{"formula": "rhombohedral ScCu₄P₂ (112̄0)", "sg": "R3̄m", "case": "film 9.8 angstroms in thickness", "xc": "r2SCAN", "calculated bandgap energy [eV]": 0.00}
{"formula": "monoclinic La₃YAu₄Ge₄", "sg": "C2/m", "xc": "r2SCAN", "calculated bandgap energy [eV]": 0.00}
{"formula": "monoclinic TlCl₂Br", "sg": "Cm", "xc": "HSE06+D3", "calculated bandgap energy [eV]": 2.99}
{"formula": "orthorhombic InGaSSe (100)", "sg": "Pmn2₁", "case": "film 7.8 angstroms in thickness", "xc": "HSE06", "calculated bandgap energy [eV]": 1.57}
{"formula": "scheelite-type RbReO₄ (001)", "case": "film 13.0 angstroms in thickness", "xc": "HSE06", "calculated bandgap energy [eV]": 5.96}
{"formula": "tetragonal WIrRhAl", "sg": "I4/mmm", "xc": "LDA", "calculated bandgap energy [eV]": 0.00}
{"formula": "rhombohedral ordered GeSe₀.₅Te₀.₅ (112̄0)", "sg": "R3m", "case": "film 4.1 angstroms in thickness", "xc": "PBEsol", "calculated bandgap energy [eV]": 0.52}
{"formula": "orthorhombic Pd₃Ge (010)", "sg": "Pnma", "case": "film 7.8 angstroms in thickness", "xc": "HSE06", "calculated bandgap energy [eV]": 0.00}
{"formula": "hexagonal La₃AuAl₃Si₂", "sg": "P6̄2m", "xc": "mBEEF", "calculated bandgap energy [eV]": 0.00}
{"formula": "tetragonal K₂CuAuCl₂Br₄", "sg": "I4/mmm", "xc": "HSE06", "remark": "doubtful: two programs disagree under PBEsol", "calculated bandgap energy [eV]": 1.12}
{"formula": "tetragonal ScHfP₂ (110)", "sg": "I4₁/amd", "case": "film 3.7 angstroms in thickness", "xc": "HISS", "calculated bandgap energy [eV]": 0.00}
{"formula": "tetragonal Sr₄Sb₂N (100)", "sg": "I4/mmm", "case": "film 12.6 angstroms in thickness", "xc": "HISS", "calculated bandgap energy [eV]": 0.00}
{"formula": "SrInAlTe₄", "case": "(100)-oriented slab, ca. 12 Å thick, in the ordered crystal's own setting, outermost Te sites occupied by Se", "xc": "HSE06", "calculated bandgap energy [eV]": 1.93}
{"formula": "Ag₅Al", "case": "(112̄0)-oriented slab, thickness ≈ 9 Å, indexed as {110} in the underlying cubic cell, Pd substituted for the outermost Ag", "xc": "HISS", "calculated bandgap energy [eV]": 0.00}
{"formula": "ScAgF4", "sg": "P21/c", "xc": "HISS", "calculated bandgap energy [eV]": 5.16}
{"formula": "cubic Rh₃Ni (111)", "sg": "Pm3̄m", "case": "film 10.7 angstroms in thickness", "xc": "r2SCAN", "calculated bandgap energy [eV]": 0.00}